Simulation summary

With DFT-r2SCAN, we obtain for a free-standing (11-20) slab, 0.4 nm thick, of trigonal Ni2Al3 (space group P-3m1, trigonal) (2 atomic layers, 300 K, current along [1-100]) (remark: not checked against measurements) a ballistic conductance per width of 5.69 G₀/nm, a ballistic conductance per cross-sectional area of 1.10 ×10¹⁵ S/m², a ratio to the bulk's ballistic conductance per area of 1.92 and a ratio to the bulk's conductivity (at the same constant relaxation time) of 1.29.